Calculated properties

1. GaAlN2 (space group P4/mmm), (100) in-plane biaxial strain of +1%: r2SCAN calculated minimum direct energy gap 2.695 eV
2. Al4P3N (space group P-43m): r2SCAN electron effective mass m* 0.27 m₀
3. dicalcium cuprate (space group Immm), ε_[001] = +1.5%, uniaxial: HSE06 frequency of the lowest Γ-point optical mode (negative values denote imaginary frequencies) 159.2 cm⁻¹
4. CdMn2TiO6 (space group R3), at the lattice parameters of CdMn2SnO6: r2SCAN net spin moment 0.80 μB/atom
5. W2VC3 (space group Cm): PBEsol+DMFT maximum long-time d-shell magnetic moment in the paramagnetic phase 0.175 Bohr magnetons, max. d-shell μ_inst 1.742 Bohr magnetons, quasiparticle mass enhancement 1/Z 1.110
6. Cd2HgZnS4 (space group R3m), ε_[1-100] = +1%, uniaxial: evGW0@r²SCAN calculated energy gap 1.54 eV
7. ZrTaZn (space group Imma), at the lattice parameters of ZrTaAl: r²SCAN+SOC DOS near EF (about ±0.2 eV) 0.992 states/eV per atom
8. Sc3MoSn2N2 (space group P3m1): WC (remark: doubtful: it includes the strain energy of another functional's geometry) formation energy -1.14 eV/atom
9. Zn3CuO4 (space group Pm-3m): rVV10 mean atomic volume 10.2 Å³ per atom
10. Zn4Te3Se (space group Amm2): BEEF-vdW calculated energy gap 0.76 eV
11. TaGaSeCl4 (space group C2), ε_[100] = -1%, uniaxial: r²SCAN+rVV10 lattice parameter a 10.87 Å, lattice parameter b 5.679 Å, cell parameter along the c axis 6.530 Å, theoretical density 4.286 g cm⁻³, nearest-neighbor distance averaged over all atoms 2.415 Å, distance from chlorine to the closest atom in its first coordination shell 2.351 Å
12. MgCdCuInSe4 (space group Cm): HSE06 formation energy -0.82 eV/atom
13. Pb3SnSe4 (space group C2/m): LAK mean atomic volume 30.9 Å³ per atom
14. RbAgSnCl6 (space group P312): PBEsol+SOC electron effective mass m* 0.92 m₀
15. ScTiIn (space group Cmcm): HSE06 calculated energy gap 0.00 eV
16. CSi7 (space group R3m): HSE06 calculated energy gap 0.00 eV
17. GaBiCl6 (space group P312): MN12-SX calculated energy gap 4.52 eV
18. VNbSiGe (space group Pmm2): PBEsol Poisson's ratio from the Hill-averaged bulk and shear moduli 0.349, longitudinal sound speed in the polycrystalline material 6.042 km/s, speed of sound (shear waves, polycrystal) 2.907 km/s, Debye temperature ΘD from the average sound velocity 395.8 K
19. Hf3ZrCN3 (space group Pmmm): PBEsol DOS near EF (about ±0.2 eV) 0.291 states/eV per atom, Voigt–Reuss–Hill shear modulus 182.8 GPa, Young's modulus (Voigt–Reuss–Hill average) 449.6 GPa, Poisson's ratio from the Hill-averaged bulk and shear moduli 0.230, longitudinal sound speed in the polycrystalline material 6.559 km/s, speed of sound (shear waves, polycrystal) 3.885 km/s
20. Zn3HgW2O8 (space group P1): PBEsol formation energy -1.61 eV/atom
21. Zn3CoN (space group P4/mmm), ε_[001] = -2%, uniaxial: SCAN+rVV10 net spin moment 0.16 μB/atom
22. Al6P5As (space group P-4m2): GFN1-xTB (tight binding) frequency of the lowest Γ-point optical mode (negative values denote imaginary frequencies) 65.40 cm⁻¹
23. Ta3AlC (space group Cmcm): PET-OMAD-S (machine-learned potential) (remark: without LO-TO splitting) highest Γ-point phonon frequency 696 cm⁻¹
24. Rh6ZnGaSn4 (space group P6/mmm): r2SCAN mean atomic volume 18.7 Å³ per atom